1. H-covered Ge(110) surface, apart from the reacting sites, reaction SiHCl3(g) → SiCl3* + H* (dissociative adsorption) at two bonded surface atoms (bare Ge and bare Ge), 1.36 nm² supercell: r2SCAN+rVV10 interatomic distance of the newly created Si-Ge bond in the reaction product 2.42 Å, interatomic distance of the newly created H-Ge bond in the reaction product 1.54 Å
2. Si(001)-(2×1)-Cl surface, reaction SiCl2(g) + Cl* → SiCl3* (insertion in a surface bond) at a surface Ge atom next to Si, 2.36 nm² supercell: r2SCAN+rVV10 interatomic distance of the newly created Si-Ge bond in the reaction product 2.39 Å, interatomic distance of the newly created Si-Cl bond in the reaction product 2.04 Å